DFT results

RPBE on r2SCAN geometries gives a neutral vacancy on the Al sublattice (V<sub>Al</sub>) in Al<sub>3</sub>Nb in No. 139 (remark: not checked against measurements) a formation energy relative to bulk Al of 2.06 eV.

RPBE//rev-vdW-DF2 predicts that the reaction HI* → H* + I* on Co/Si-terminated CoSi(100) precovered with 6.0 I per nm² (1.17 nm² cell) (remark: it binds differently on the clean surface; the clean surface's value is doubtful) has a transition-state destabilisation relative to the clean surface, both energies referenced to the gas (positive = less stable) of 1.39 eV.

r2SCAN ΔSCF predicts that an O atom (neighbours Ga at 1.78 Å (which has 4 O), Ga at 1.83 Å (5 O)) in a-Ga<sub>2</sub>O<sub>3</sub> (pristine structure from quench run 7) (remark: not checked against measurements; a learned potential made the glass) has an E<sub>B</sub>(O 1s) − ⟨E<sub>B</sub>(O 1s, defect-free film)⟩ of -0.39 eV.

PBEsol ΔSCF on r2SCAN+rVV10 geometries gives an N atom (bonded to 2 C and Hf, and to Si of the surface; one of 2 alike) of intact adsorbed Hf(NMe2)4 on clean β-Si<sub>3</sub>N<sub>4</sub>(10-10) surface (adsorption density 0.76 nm⁻²) (remark: its lab check passed, but had no case like this; at best metastable, as a reacted form is lower; a bond of the surface opens) a N 1s binding energy (referenced to the vacuum level of the adsorbate-free surface, calibrated to one measured line) of 406.11 eV and a N 1s core-level shift with respect to the substrate line of 2.45 eV.